Computed values

ZnAlON (No. 26) by DFT (r2SCAN) -> dν/dP of the highest-wavenumber mode 6.8 cm-1/GPa, γ_i of the highest-frequency mode 1.52, minimum of −∂ln ω_i/∂ln V over modes with ω_i ≥ 50 cm-1 -0.68, volumetric elastic modulus 172 GPa
LaInSe2 (No. 38), conduction-band electrons by r2SCAN+SOC (remark: The undoped crystal's own electrons and holes change the coefficient by 10 μV/K or more up to 10¹⁸ per cm³ at 300 K, up to 10¹⁹ at 600 K and up to 10²⁰ at 900 K, and the second set's often at heavier doping and lower temperature too. Those values, of which some even have their sign reversed, hang on the gap, and on giving electrons and holes the same relaxation time. r2SCAN usually makes a gap too narrow. HSE06 gives these bands a gap of 0.32 eV) -> max. power factor/τ (T = 300 K) 9.4 ×10¹⁰ W/(m K² s), max. power factor/τ (T = 600 K) 19 ×10¹⁰ W/(m K² s), max. power factor/τ (T = 900 K) 34 ×10¹⁰ W/(m K² s)
C14H18Ag2I4N2 (No. 2), C 1s core level, reference: graphite, in space group 194 by DFT (r2SCAN) -> binding energy relative to the valence band maximum 284.89 eV, binding energy shift ΔE_B 0.49 eV, initial-state contribution to the core-level shift -0.32 eV, BE shift due to core-hole screening 0.82 eV
CuP4O11 (P-1) by r2SCAN and HSE06 -> ε_∞ 2.57, ionic dielectric constant 2.76, index of refraction 1.60, birefringence 0.032, electronic zero-frequency reflectivity R(0) 0.054, electronic part of the polarisability (α_el) 16.1 Å³ per formula unit
SrCa2Ti2O7 (No. 139) by DFT (r2SCAN) (remark: has imaginary modes) -> most imaginary phonon frequency -130 1/cm, frequency of the highest phonon mode 854 1/cm, highest LO phonon frequency at Γ 792 1/cm
Bi6SeO12 (No. 148), conduction-band electrons by HSE06+SOC -> Seebeck coefficient S at T = 900 K and doping concentration 1e+18 cm⁻³ -692 μV/K, Seebeck coefficient S at T = 900 K and doping concentration 1e+19 cm⁻³ -494 μV/K, Seebeck coefficient S at T = 900 K and doping concentration 1e+20 cm⁻³ -296 μV/K, Seebeck coefficient S at T = 900 K and doping concentration 1e+21 cm⁻³ -101 μV/K
CaLaNS (No. 160), conduction-band electrons by HSE06+SOC -> Seebeck coefficient S at T = 600 K and doping concentration 1e+18 cm⁻³ -641 μV/K, Seebeck coefficient S at T = 600 K and doping concentration 1e+19 cm⁻³ -443 μV/K, Seebeck coefficient S at T = 600 K and doping concentration 1e+20 cm⁻³ -249 μV/K, Seebeck coefficient S at T = 600 K and doping concentration 1e+21 cm⁻³ -88 μV/K
ZnSiTeO6 (No. 163) by DFT (r2SCAN) -> square root of the c-axis mean-square displacement (MSD) of Zn at 298 K 0.081 Å, root-mean-square displacement of zinc perpendicular to the c axis at 298 K 0.084 Å, square root of the c-axis mean-square displacement (MSD) of Si at 298 K 0.066 Å, root-mean-square displacement of silicon perpendicular to the c axis at 298 K 0.056 Å, square root of the c-axis mean-square displacement (MSD) of Te at 298 K 0.062 Å, root-mean-square displacement of tellurium perpendicular to the c axis at 298 K 0.049 Å
half-Heusler TaFeSb (F-43m) by HSE06+SOC -> intrinsic carrier concentration at 900 K 1.6e+16 cm^-3
Ba2HfMoO6 (No. 139) by r2SCAN+U and HSE06 -> highest longitudinal-optic (LO) polar mode frequency 714 1/cm
SrZrSe3 (Pnma), at 300 K by r2SCAN+rVV10 -> phonon thermal conductivity in the a direction inside one 100 nm grain 0.95 W/(m·K), phonon thermal conductivity in the b direction inside one 100 nm grain 2.5 W/(m·K), c-axis κ_ph within one 100 nm crystallite 0.85 W/(m·K)
β-ZrSi (No. 63) by HSE06+SOC -> intrinsic carrier concentration at room temperature 1.5e+21 cm^-3, intrinsic carrier concentration at 600 K 1.5e+21 cm^-3, intrinsic carrier concentration at 900 K 1.6e+21 cm^-3
V3Fe (No. 223) by DFT (r2SCAN) -> mean phonon frequency ⟨ω⟩ for V atoms 227 1/cm, mean phonon frequency ⟨ω⟩ for Fe atoms 224 1/cm
SrCa2SbN (No. 123), at a temperature of 600 K by DFT (r2SCAN) -> lattice thermal conductivity 2.0 W/(m·K), isotope-pure lattice thermal conductivity (LTC) 2.0 W/(m·K), phonon thermal conductivity for a grain size of 100 nm 1.8 W/(m·K), thermal diffusivity of the lattice 1.2 mm²/s, volumetric heat capacity at constant volume 1.65 MJ/(m³ K), anharmonic phonon line width in % of frequency (heat-capacity-weighted average) 5.9
YAgMgTe3 (P21/m) by HSE06+SOC -> Seebeck coefficient S (undoped, DOS scattering, 600 K) -418 μV/K, Seebeck coefficient S (undoped, DOS scattering, 900 K) -408 μV/K
Sr2PbO4 (No. 55), at a temperature of 600 K by DFT (r2SCAN) -> frequency below which phonons contribute 50% of κ_L 52 1/cm, frequency below which phonons contribute 90% of κ_L 153 1/cm
Ba3Fe2TeO9 (No. 186) by r2SCAN+U -> phonon free energy at 50 K 57 meV/atom, phonon free energy at 100 K 54 meV/atom, phonon free energy at 200 K 43 meV/atom, phonon free energy at 298 K 22 meV/atom, phonon free energy at 600 K -77 meV/atom, phonon free energy at 1000 K -266 meV/atom
Ba8Bi4O17 (No. 1) by DFT (r2SCAN) -> largest thickness-shear coupling k² 1.2 %, maximum e_31,f of a clamped film 0.45 C m⁻², maximum piezoelectric energy-harvesting figure of merit (FOM) 1.0 GPa
M'-type LuTaO4, O 1s core level by hybrid DFT (HSE06) -> binding energy relative to the valence band maximum 526.48 eV
Ta(NH3)3F5 (No. 14) by r2SCAN+rVV10 -> cohesive energy including spin-orbit coupling 4.17 eV/atom
ScGaS3 (No. 62) by DFT (r2SCAN) (remark: without LO-TO splitting) -> highest Γ-point phonon frequency 403 1/cm
V(PO4)F (C2/c), at 300 K by r2SCAN+U -> percentage ratio of third-order to harmonic forces under classical thermal sampling 14, 100 × τ_4ph⁻¹/τ_total⁻¹ for heat-carrying modes 10, off-diagonal contribution to lattice thermal conductivity in percent 5
SrC2O4·H2O (No. 2), hole carriers by HSE06+SOC (remark: The holes are so heavy that they may hop rather than move in bands, which the calculation assumes) -> Seebeck coefficient S at T = 900 K and doping concentration 1e+18 cm⁻³ 847 μV/K, Seebeck coefficient S at T = 900 K and doping concentration 1e+19 cm⁻³ 649 μV/K, Seebeck coefficient S at T = 900 K and doping concentration 1e+20 cm⁻³ 450 μV/K, Seebeck coefficient S at T = 900 K and doping concentration 1e+21 cm⁻³ 251 μV/K
MgGaON (No. 29) by DFT (r2SCAN) -> elastic stiffness C11 267 GPa, elastic stiffness C12 110 GPa, elastic stiffness C13 96.1 GPa, elastic stiffness C22 245 GPa, elastic stiffness C23 92.4 GPa, elastic stiffness C33 279 GPa
hexagonal La2O3 by DFT (r2SCAN) -> square root of the c-axis mean-square displacement (MSD) of La at 298 K 0.075 Å, root-mean-square displacement of lanthanum perpendicular to the c axis at 298 K 0.077 Å, square root of the c-axis mean-square displacement (MSD) of O at 298 K 0.104 Å, root-mean-square displacement of oxygen perpendicular to the c axis at 298 K 0.099 Å
Sr3MgGeN4 (Pnna) by DFT (r2SCAN) -> mean phonon frequency ⟨ω⟩ for Sr atoms 133 1/cm, mean phonon frequency ⟨ω⟩ for Mg atoms 344 1/cm, mean phonon frequency ⟨ω⟩ for Ge atoms 260 1/cm, mean phonon frequency ⟨ω⟩ for N atoms 431 1/cm
Ba2ScRuO6 (Fm-3m), at 600 K by DFT (r2SCAN) -> median heat-carrier MFP 30 nm, median v_g of heat-carrying phonons 3.2 km/s, median τ_ph (heat carriers) 8.7 ps
Y4Ti3O12 (No. 2) by DFT (r2SCAN) -> wavenumber ν̃ of the most intense IR line 542 1/cm, infrared intensity I_IR of the strongest IR-active phonon 1449 km/mol, total IR intensity 21680 km/mol, highest longitudinal-optic (LO) polar mode frequency 836 1/cm
C16H8Cl2Cu2N4O2 (No. 2) by r2SCAN+SOC (remark: The undoped crystal's own electrons and holes change the coefficient by 10 μV/K or more up to 10¹⁹ per cm³ at 300 K, up to 10²⁰ at 600 K and up to 10²¹ at 900 K, and the second set's often at heavier doping and lower temperature too. Those values hang on the gap, and on giving electrons and holes the same relaxation time. r2SCAN usually makes a gap too narrow. HSE06 gives these bands a gap of 0.80 eV; The holes are so heavy that they may hop rather than move in bands, which the calculation assumes) -> intrinsic conductivity normalised by the scattering time τ along the axis of highest σ at room temperature 0.044 ×10¹⁸ per Ω m s, intrinsic conductivity normalised by the scattering time τ along the axis of highest σ at 600 K 0.98 ×10¹⁸ per Ω m s, intrinsic conductivity normalised by the scattering time τ along the axis of highest σ at 900 K 3.0 ×10¹⁸ per Ω m s, second-largest principal value of intrinsic σ/τ at room temperature 0.022 ×10¹⁸ per Ω m s, second-largest principal value of intrinsic σ/τ at 600 K 0.24 ×10¹⁸ per Ω m s, second-largest principal value of intrinsic σ/τ at 900 K 0.44 ×10¹⁸ per Ω m s
Y2AgF7 (No. 166) by DFT (r2SCAN) -> average on-site force constant of Ag 46 N/m, average on-site force constant of Y 246 N/m, average on-site force constant of F 100 N/m
sulvanite Cu3NbTe4 (No. 215), conduction-band electrons by HSE06+SOC -> Seebeck coefficient S at room temperature and doping concentration 1e+18 cm⁻³ -604 μV/K, Seebeck coefficient S at room temperature and doping concentration 1e+19 cm⁻³ -406 μV/K, Seebeck coefficient S at room temperature and doping concentration 1e+20 cm⁻³ -215 μV/K, Seebeck coefficient S at room temperature and doping concentration 1e+21 cm⁻³ -67 μV/K
Ca3Cu2Zn2P4 (No. 164), conduction-band electrons by r2SCAN+SOC (remark: The undoped crystal's own electrons and holes change the coefficient by 10 μV/K or more up to 10¹⁹ per cm³ at 300 K, up to 10²⁰ at 600 K and up to 10²⁰ at 900 K, and the second set's often at heavier doping and lower temperature too. Those values, of which some even have their sign reversed, hang on the gap, and on giving electrons and holes the same relaxation time. r2SCAN usually makes a gap too narrow. HSE06 gives these bands a gap of 0.64 eV) -> Seebeck coefficient S at room temperature and doping concentration 1e+18 cm⁻³ -79 μV/K, Seebeck coefficient S at room temperature and doping concentration 1e+19 cm⁻³ -335 μV/K, Seebeck coefficient S at room temperature and doping concentration 1e+20 cm⁻³ -167 μV/K, Seebeck coefficient S at room temperature and doping concentration 1e+21 cm⁻³ -57 μV/K